DFT-r2SCAN gives Ru_Nb in tetragonal niobium trialuminide in I4/mmm (Al3Ti-type structure) (remark: not checked against measurements) a formation energy relative to that of Ru's most stable site (extreme Al-rich limit, where a native defect costs no energy) of 0.00 eV, a formation energy relative to that of Ru's most stable site (extreme Nb-rich limit, where a native defect costs no energy) of 0.68 eV and a formation energy relative to that of Ru's most stable site (chemical potentials midway between their two extremes) of 0.00 eV. DFT-PBEsol predicts that Ru_Si in orthorhombic nickel monosilicide in Pnma (remark: not checked against measurements) has a formation energy relative to that of Ru's most stable site (extreme Ni-rich limit, where a native defect costs no energy) of 1.28 eV, a formation energy relative to that of Ru's most stable site (extreme Si-rich limit, where a native defect costs no energy) of 5.41 eV and a formation energy relative to that of Ru's most stable site (chemical potentials midway between their two extremes) of 3.35 eV. DFT-PBEsol gives Ru_Ni in cubic nickel monoaluminide in Pm-3m (remark: not checked against measurements) a formation energy relative to that of Ru's most stable site (extreme Ni-rich limit, where a native defect costs no energy) of 0.00 eV, a formation energy relative to that of Ru's most stable site (extreme Al-rich limit, where a native defect costs no energy) of 0.00 eV and a formation energy relative to that of Ru's most stable site (chemical potentials midway between their two extremes) of 0.00 eV. DFT-r2SCAN predicts that Ru_i in cubic cobalt disilicide in Fm-3m (remark: not checked against measurements) has a formation energy relative to that of Ru's most stable site (extreme Co-rich limit, where a native defect costs no energy) of 0.00 eV, a formation energy relative to that of Ru's most stable site (extreme Si-rich limit, where a native defect costs no energy) of 0.44 eV and a formation energy relative to that of Ru's most stable site (chemical potentials midway between their two extremes) of 0.00 eV.